Calculated properties

With PBEsol on r²SCAN geometries, we obtain for interstitial Mn in V2N [P-31m] (remark: not checked against measurements) a solution energy (against bulk Mn) of 3.72 eV. With DFT (PBEsol), we obtain for the band of the O-H stretch of OH bonded to Ga and In (one mode per cell) at the reacting site after the step O-SiH2(NEt2)* + H2O → O-SiH2(OH)* + HNEt2 (earlier: SiH2(NEt2)2 binds at O-H and loses NEt2 as HNEt2) on amorphous InGaZnO4 with a surface OH density of 6.9 nm⁻² (computational cell 1.2 nm² in area) (remark: such values missed their lab check in r2SCAN+rVV10; one small patch, and a learned potential made the glass; the product may have lower forms) a harmonic wavenumber of 3702 cm-1. Calculations on a Ga atom (bonded to 4 O at 1.76 to 1.95 Å) in amorphous indium gallium oxide with an atomic In:Ga ratio of 2:1 (quenched, defect-free, sample ID 7) with r2SCAN meta-GGA (remark: such values missed their lab check; a learned potential made the glass) yield a quadrupole coupling C_Q of ⁷¹Ga of -26.8 MHz and a field-gradient asymmetry η of 0.88. With PBEsol on HSE06 geometries, we obtain for Zr at the La position complexed with Si at the La position in hexagonal La2O3 [P-3m1] (charge +1, spin 1/2, about Cs symmetry, nucleus: La with 7 O at 2.37 to 2.72 Å, 5.76 Å from the atom with the most spin, mean of 2 alike) (remark: this charge is never the stable one) a net spin on the atom (in its Voronoi cell) of 0.002 electrons. With r²SCAN on HSE06 geometries, we obtain for Be on B's site next to N on B's site in h-BN [P63/mmc] (at the measured lattice, charge 0, spin 1/2, about Cs symmetry, nucleus: B with 3 N at 1.43 to 1.46 Å, 2.48 Å from the atom with the most spin) a quadrupole coupling eQVzz/h of ¹¹B of 3.38 MHz and a net spin on the atom (in its Voronoi cell) of 0.034 electrons. Calculations on subsurface interstitial O under the ferromagnetic Co(0001) surface (least strongly bound atom of the O adlayer (4.2 nm⁻², 2 per cell), lowest-energy site at a depth of up to 2.15 Å, other adatoms remaining on the surface) with RPBE on rescaled rev-vdW-DF2 geometries (remark: the same calculation in rev-vdW-DF2 missed its lab check on pure metals) yield an energy relative to O on the surface of 2.46 eV. Calculations on interstitial O near the interface of Al2O3 on cation-terminated In0.5Ga0.5As(001) (0.7 Å into the In0.5Ga0.5As from interface 2, the lower cation-terminated (001) face of In0.5Ga0.5As against Al2O3, bonded to 1 As + 1 In at charge +2, bonded to 1 Al + 1 Ga + 1 In at charge -2) with HSE06 hybrid DFT (remark: one site in one model; one charge is only metastable; includes a wider rearrangement of the stack; the defect moves or rebonds away from this site; not converged with the cell's size; its depth differs with its charge; this method missed its lab check) yield a transition level above valence band of In0.5Ga0.5As (0/-1) of 0.94 eV, a transition level below conduction band of In0.5Ga0.5As (0/-1) of -0.42 eV, a transition level above valence band of amorphous Al2O3 (0/-1) of 2.87 eV and a transition level below conduction band of amorphous Al2O3 (0/-1) of 2.57 eV. With r²SCAN with a full core hole, we obtain for an O atom (of a hydroxyl; neighbours Ga at 1.90 Å (which has 4 O), Ga at 2.15 Å (6 O), In at 2.59 Å (5 O); H at 0.986 Å; 0.99 Å from the defect) at interstitial H (charge +1; as a hydroxyl; nearest metals Ga at 2.3 Å, Ga at 2.7 Å, In at 2.7 Å, Ga at 2.8 Å and Ga at 2.9 Å) in amorphous indium gallium oxide with an atomic In:Ga ratio of 1:2 (broadened by 1 eV, energy scale aligned to the experimental peak of ZnO) (remark: not checked against measurements; a learned potential made the glass; includes a lasting rearrangement of the glass) a peak cross-section of the O K-edge absorption (1st of 2 peaks) of 0.83 Mb and a peak cross-section of the O K-edge absorption (2nd of 2 peaks) of 1.19 Mb. Calculations on an O atom (bonded to 3 In; 3.93 Å from the defect) at an O vacancy (charge 0; the missing O was bonded to 4 In; nearest metals In at 1.8 Å, In at 2.0 Å, In at 2.4 Å, In at 2.7 Å and In at 3.9 Å) in a-In–Ga–Zn–O with cation ratio In:Ga:Zn = 10:1:1 with r2SCAN meta-GGA (remark: such values missed their lab check; a learned potential made the glass) yield a quadrupole coupling C_Q of ¹⁷O of 3.23 MHz and a field-gradient asymmetry η of 0.60. With harmonic transition-state theory on rev-vdW-DF2, we obtain for CHNC* → CH* + CN* on Al/Ru-terminated RuAl(110) (remark: this method missed its lab check on barriers) a log10 of the forward rate constant in s⁻¹ (200 °C) of 9.5, a log10 of the forward rate constant in s⁻¹ (300 °C) of 10.1, a log10 of the forward rate constant in s⁻¹ (400 °C) of 10.5 and a log10 of the backward rate constant in s⁻¹ (300 °C, per site at unit coverages) of 0.9. With PBEsol on r²SCAN geometries, we obtain for substitutional Pd on the W site in amorphous W36Si14N50 (averaged over sites) (remark: not checked against measurements; a learned potential made the glass; only 2 sites gave a value; sites were chosen for an easy hop of the host's atom) a barrier to hop into a neighbouring W vacancy of 1.03 eV. Calculations on gaseous Ga(OMe)3 (name: trimethoxogallium) with binary-encounter-Bethe (BEB) theory on G0W0 levels//ωB97X-D3(BJ) (remark: this method missed its lab check) yield a peak total electron-impact ionization cross section of 17.2 Å². With r²SCAN+rVV10, we obtain for an individual lead atom adsorbed on Si(111) whose outermost atoms are each terminated by one chlorine atom (remark: this method missed its lab check on metal adatoms) an adsorption energy from the free atom (negative if bound) of -0.908 eV. With LAK on r²SCAN geometries, we obtain for an O atom (bonded to 1 Ga and 2 Zn; to 1 Ga and 3 Zn without the defect; 1.45 Å from the defect) at interstitial H (charge -1; as a hydroxyl; nearest metals Zn at 2.2 Å, Zn at 2.4 Å, Zn at 2.5 Å, Zn at 2.6 Å and Zn at 2.7 Å) in amorphous gallium zinc oxide with an atomic Ga:Zn ratio of 1:2 (remark: such values missed their lab check; a learned potential made the glass; metals trap two of the electrons, and in HSE06 such forms are almost never as stable as charge +1; includes a lasting rearrangement of the glass) a quadrupole coupling C_Q of ¹⁷O of -3.73 MHz. With ωB97M-V/SMD//B3LYP-D4 with no outer waters, we obtain for the aqueous species CeCl2(OH)(H2O)4⁺ (PBPY-7, singlet) a lowest Wiberg bond order from Ce to Cl of 0.86, a highest Wiberg bond order from Ce to Cl of 0.96, a Wiberg bond order from Ce to hydroxide of 1.32, a lowest Wiberg bond order from Ce to water of 0.35 and a highest Wiberg bond order from Ce to water of 0.39. Calculations on Hf at the Ge position in quartz-type GeO2 (spin state with total moment 1 μB for defect charge +1 and 0 μB for defect charge 0) with HSE06 hybrid DFT (remark: such barriers missed their lab check, and real ones can be far lower) yield a classical capture barrier from the configuration-coordinate curves (electron capture at charge +1) of 2.49 eV.